Calculated properties

Within ωB97M-V//ωB97X-D3(BJ), gaseous Ni(CO)2(NCMe) (name: (acetonitrile)dicarbonylnickel) is found to have a C 2p character of the excess-electron orbital in the relaxed anion of 52 %, an O 2p character of the excess-electron orbital in the relaxed anion of 16 %, a N 2p character of the excess-electron orbital in the relaxed anion of 10 %, a Ni 3d character of the excess-electron orbital in the relaxed anion of 6 % and a contribution from outside the free atoms' occupied shells to the extra electron's orbital in the optimised anion of 13 %.
Within ωB97M-V//ωB97X-D3(BJ), gaseous Cr(C2H4)(CO)4 (name: tetracarbonyl(ethylene)chromium) is found to have a C 2p character of the excess-electron orbital in the relaxed anion of 45 %, a Cr 3d character of the excess-electron orbital in the relaxed anion of 34 %, an O 2p character of the excess-electron orbital in the relaxed anion of 14 % and a r.m.s. radius of the attached electron's orbital in the geometry-optimised anion of 2.0 angstrom.